Calculated properties

As measured, CoSi2 (Fm-3m) has a = 5.36 Å (fluorite, 298 K).
Q: What does DFT-PBE give for CaF2-type CoSi2?
A: The lattice constant a is 5.360 Å.